Calculations on In impurity in HfN [Fm-3m, no. 225] (rich limits from the elemental reference phases or the onset of spontaneous vacancy formation, neglecting secondary compound phases) with optB86b-vdW on r2SCAN geometries (remark: the same calculation in r2SCAN missed its lab check) yield an equilibrium activation energy Q for diffusion via Hf vacancies in the Hf-rich limit, measured from its lowest-energy site of 6.10 eV, an equilibrium E_a for N-vacancy-assisted diffusion from the ground-state site, Hf-rich of 5.47 eV, an equilibrium E_a for Hf-vacancy-assisted diffusion from the ground-state site, N-rich of 4.44 eV and an equilibrium activation energy Q for diffusion via N vacancies in the N-rich limit, measured from its lowest-energy site of 10.45 eV.
Calculations on gaseous ZrCl3(hfac) (name: trichloro(hexafluoroacetylacetonato)zirconium) with ωB97M-V//ωB97X-D3(BJ) yield an energy change of the cation on relaxation from the neutral geometry of -0.62 eV and a ΔE_relax (anion, neutral geometry → anion geometry) of -0.66 eV.
With r2SCAN on HSE06 geometries, we obtain for a pair made of S substituting for O and a Ga vacancy (SO–VGa) in β-Ga₂O₃ (charge 0, spin 1/2, on the Ga site with 4 O at a mean 1.84 Å and the O site with 3 Ga at a mean 1.87 Å, about C1 symmetry, nucleus: Ga with 6 O at 1.93 to 2.05 Å, 3.08 Å from the atom with the most spin) (remark: a lower, rearranged state exists; the isotropic part lacks core polarization; in a test radical the isotropic part was over 25% off the all-electron value) a Fermi contact term for ⁶⁹Ga of 43.2 MHz and a dipolar hyperfine coupling T(⁶⁹Ga) (A∥ = A_iso + 2T) of 2.30 MHz.
With DFT (r2SCAN), we obtain for vacancy-mediated Ir diffusion in NiSi₂ [Fm-3m, no. 225] (on the Ni sublattice, in a pair with one Ni vacancy) (remark: not checked against measurements) a solute–vacancy binding energy (positive = attractive) of 0.00 eV.